Simulation summary

orthorhombic Pb2ZrF8 (Pnma) was studied in DFT-HSE06, where its electronic permittivity equals 2.96, its refractive index equals 1.72, its birefringence equals 0.028, its reflectance below the gap equals 0.070 and its electronic polarisability equals 14.4 Å³ per formula unit.